Task: estimate the revPBE result for cubic BiSb in No. 221 (remark: doubtful: it includes the strain energy of another functional's geometry).
Answer: ΔH_mix from the Im-3m end members Sb and Bi -5.198 meV/atom